* amorphous SiO2 with 4.1 OH per nm², HfCl4 adsorbed on a full inhibitor layer of 1,2,4-triazole (bound by triazole + OH* → C2H2N3* + H2O; 3.4 per nm²), less one molecule per cell,, 1.45 nm² cell: transition-state theory on HSE06-D3(BJ)//r2SCAN+rVV10 (remark: not checked against measurements; one patch of a glass that a learned potential made; the slab has a lower form; with estimated vibrations) Arrhenius activation energy of molecular desorption (250 °C) 1.69 eV, log10 of the rate constant of molecular desorption in s⁻¹ (150 °C) -1.5, log10 of the rate constant of molecular desorption in s⁻¹ (250 °C) 2.4, log10 of the rate constant of molecular desorption in s⁻¹ (350 °C) 5.0